DFT-r2SCAN predicts that the (10-10) surface of NdAuSn in P63mc (ending in AuSn over 2 Nd) has a surface energy γ of 1.3 J/m².